crystal, space group, method, result
Sr3PaTi2O9, P-3m1, r²SCAN, Fermi-level DOS including spin-orbit effects 0.21 per eV per atom
RuNi4W, Cmmm, r²SCAN, bulk modulus B 261 GPa
BaCu2Sb2, I4/mmm, r²SCAN, Ba 5p PDOS per atom integrated over occupied states 6.0; Ba 5p-band center vs. EF (occupied states) -13.71 eV; Cu 3d PDOS per atom integrated over occupied states 9.8; Cu 3d-band center vs. EF (occupied states) -3.01 eV; Sb 5s PDOS per atom integrated over occupied states 1.7; Sb 5s-band center vs. EF (occupied states) -9.56 eV
ZnAg3Ba, P6_3/mmc, r²SCAN, energy width ΔE of the hyperbolic window 0.00 eV; mean imaginary part of the interband dielectric function from 800 to 2500 nm 31
Ag2MnV2Se6, C2/m, r²SCAN, Ag 4d PDOS per atom integrated over occupied states 9.8; Ag 4d-band center vs. EF (occupied states) -3.96 eV; Mn 3d PDOS per atom integrated over occupied states 5.3; Mn 3d-band center vs. EF (occupied states) -3.66 eV; V 3d PDOS per atom integrated over occupied states 3.7; V 3d-band center vs. EF (occupied states) -1.81 eV
Cu5PtNi2, I4/mmm, r²SCAN, V/N 11.7 A^3/atom
C13H11ClF3NO2, P-1, r2SCAN+rVV10 shifted to the HSE06 gap, refractive index at 589 nm for light polarized at 20° to a 1.62; refractive index n for 589 nm light polarised nearly perpendicular to (010) 1.82; refractive index at 589 nm at 8° to the c axis 1.88
Pt2SrSb2, P4/nmm, r²SCAN, mean atoms-in-molecules (AIM) charge on Sr 1.46 e; mean atoms-in-molecules (AIM) charge on Pt -1.05 e; mean atoms-in-molecules (AIM) charge on Sb 0.33 e